Simulation summary

Within DFT (LDA), Sr2FeNbO6 in C2/m (remark: not the ground state; doubtful: it includes the strain energy of another functional's geometry) is found to have an energy of formation of -2.86 eV per atom. Within DFT-PBEsol, Sc₅Pt₄Ga in P4/mmm is found to have an energy of formation of -1.09 eV per atom. Within rev-vdW-DF2, ordered Sb₂S₁.₅Te₁.₅ in Cm is found to have an energy of formation of -0.21 eV per atom. Within r2SCAN+SOC, Mg₂AlSi₂ in Immm is found to have an energy of formation of 0.03 eV per atom. Sr₃Al₂Cd₄ in C2/m was studied in DFT (LDA), where its energy of formation equals -0.35 eV per atom. V₂Ir₃Hg in P4/mmm was studied in DFT-r2SCAN, where its energy of formation equals -0.30 eV per atom. Within RPA@r2SCAN, dicalcium manganate (Ca₂MnO₄) in I4/mmm (remark: not the ground state) is found to have an energy of formation of -2.74 eV per atom. NbW₂Mo₃Co₇ in R3m was studied in mBEEF (remark: doubtful: it includes the strain energy of another functional's geometry), where its energy of formation equals 0.04 eV per atom.